DFT results

compound & symmetry & case & theory & WF [eV] \\
\hline
Ca2Ir2GaAl & C2/c & (001) surface, 8.3 Å film & r²SCAN+D3(BJ)+SOC & 3.54 \\